{"formula": "ZnSnSb2", "sg": "I-42d", "case": "+0.8% uniaxial strain along [110]", "xc": "r2SCAN", "mean ε_trans [%]": -0.196}
{"formula": "rhombohedral MgCd4S3Te2", "sg": "No. 160", "case": "uniaxial strain ∥ [0001]: +3%", "xc": "HSE06", "mean ε_trans [%]": -0.858}
{"formula": "rhombohedral Sc4IrNi2Zn", "sg": "No. 166", "case": "uniaxial strain ∥ [1-100]: -0.5%", "xc": "r2SCAN", "mean ε_trans [%]": 0.158}
{"formula": "tetragonal MgPbP2", "sg": "No. 122", "case": "uniaxial strain ∥ [001]: +1.6%", "xc": "HSE06", "mean ε_trans [%]": -0.583}
{"formula": "rhombohedral SnB2VO6", "sg": "No. 148", "case": "uniaxial strain ∥ [0001]: -2.4%", "xc": "HSE06", "mean ε_trans [%]": 0.496}
{"formula": "trigonal InGa2Al3As6", "sg": "No. 156", "case": "uniaxial strain ∥ [11-20]: -1.6%", "xc": "HSE06", "mean ε_trans [%]": 0.475}
{"formula": "tetragonal europium hydride chloride", "sg": "No. 129", "case": "uniaxial strain ∥ [110]: -1%", "xc": "PBEsol", "mean ε_trans [%]": 0.266}
{"formula": "rhombohedral GeBi2Te4", "sg": "No. 166", "case": "uniaxial strain ∥ [11-20]: -1.2%", "xc": "r²SCAN+rVV10", "mean ε_trans [%]": 0.381}
{"formula": "tetragonal Zr2NbSi2", "sg": "No. 127", "case": "uniaxial strain ∥ [110]: -3.6%", "xc": "r2SCAN", "mean ε_trans [%]": 1.025}
{"formula": "rhombohedral Mg2Hg2SSe3", "sg": "No. 160", "case": "uniaxial strain ∥ [1-100]: -1.5%", "xc": "HSE06", "mean ε_trans [%]": 0.530}
{"formula": "rhombohedral Na4HgP2", "sg": "No. 166", "case": "uniaxial strain ∥ [0001]: +1.5%", "xc": "PBEsol", "mean ε_trans [%]": -0.257}
{"formula": "AlB4N5", "sg": "I-4", "case": "-1.5% uniaxial strain along [001]", "xc": "HSE06", "mean ε_trans [%]": 0.381}
{"formula": "B35 iron germanide", "case": "uniaxial strain ∥ [0001]: +1.5%", "xc": "r2SCAN", "mean ε_trans [%]": -0.194}
{"formula": "ThCr2Si2-type BaRh2As2", "sg": "I4/mmm", "case": "-1% uniaxial strain along [001]", "xc": "r2SCAN", "mean ε_trans [%]": 0.296}
{"formula": "tetragonal strontium orthostannate", "sg": "No. 138", "case": "uniaxial strain ∥ [001]: +1%", "xc": "HSE06", "mean ε_trans [%]": -0.346}
{"formula": "tetragonal LuPt2Al2", "sg": "No. 129", "case": "uniaxial strain ∥ [110]: +2%", "xc": "r2SCAN", "mean ε_trans [%]": -0.647}
{"formula": "stannite copper cadmium tin sulfide", "case": "uniaxial strain ∥ [110]: -0.5%", "xc": "HSE06", "mean ε_trans [%]": 0.165}
{"formula": "tetradymite-type Bi2Te2Se", "sg": "No. 166", "case": "uniaxial strain ∥ [1-100]: +1.5%", "xc": "HSE06+D3", "mean ε_trans [%]": -0.541}
{"formula": "trigonal InSbSSe2", "sg": "No. 156", "case": "uniaxial strain ∥ [11-20]: -0.5%", "xc": "r²SCAN+D3(BJ)", "mean ε_trans [%]": 0.188}
{"formula": "rhombohedral Ba3ZnSe4", "sg": "No. 167", "case": "uniaxial strain ∥ [0001]: -0.8%", "xc": "r2SCAN", "mean ε_trans [%]": 0.167}
{"formula": "tetragonal Ti4AgAl5", "sg": "No. 123", "case": "uniaxial strain ∥ [001]: +1.6%", "xc": "r2SCAN", "mean ε_trans [%]": -0.507}
{"formula": "rhombohedral IrTe6Br3", "sg": "No. 167", "case": "uniaxial strain ∥ [0001]: +0.75%", "xc": "r²SCAN+rVV10", "mean ε_trans [%]": -0.192}
{"formula": "hexagonal dihafnium sulfide", "sg": "No. 194", "case": "uniaxial strain ∥ [1-100]: -0.8%", "xc": "r2SCAN", "mean ε_trans [%]": 0.219}
{"formula": "Y3RuSn3Ge2", "sg": "P-62m", "case": "-1.5% uniaxial strain along [1-100]", "xc": "r2SCAN", "mean ε_trans [%]": 1.492}
{"formula": "hexagonal ScPdSn", "sg": "No. 189", "case": "uniaxial strain ∥ [0001]: -1%", "xc": "r2SCAN", "mean ε_trans [%]": 0.331}
{"formula": "rhombohedral Ge4Sb2S7", "sg": "No. 166", "case": "uniaxial strain ∥ [1-100]: -3%", "xc": "r²SCAN+rVV10", "mean ε_trans [%]": 0.846}
{"formula": "WC-type zirconium monotelluride", "case": "uniaxial strain ∥ [1-100]: -1.5%", "xc": "r2SCAN", "mean ε_trans [%]": 0.431}
{"formula": "mu-Nb6Co7", "sg": "R-3m", "case": "+2% uniaxial strain along [0001]", "xc": "PBEsol", "mean ε_trans [%]": -0.560}
{"formula": "anti-CdI2-type dititanium oxide", "sg": "No. 164", "case": "uniaxial strain ∥ [1-100]: -2%", "xc": "r2SCAN", "mean ε_trans [%]": 0.506}
{"formula": "tetragonal CaCuZn2Se4", "sg": "No. 121", "case": "uniaxial strain ∥ [110]: -1.2%", "xc": "r2SCAN", "mean ε_trans [%]": 0.491}
{"formula": "rhombohedral Hg2Mg3SSe4", "sg": "No. 160", "case": "uniaxial strain ∥ [0001]: +0.8%", "xc": "HSE06", "mean ε_trans [%]": -0.214}
{"formula": "tetragonal YGe2TaO8", "sg": "No. 119", "case": "uniaxial strain ∥ [001]: +4.5%", "xc": "PBEsol", "mean ε_trans [%]": -1.363}